r²SCAN gives Sb at the Σ13 (320)[001] symmetric tilt grain boundary in fcc Cu (substituting on the most compressed Cu site, one solute atom per 0.69 nm²) (remark: this method missed its lab check) a segregation energy from a substitutional site in bulk Cu (negative if bound) of -0.18 eV.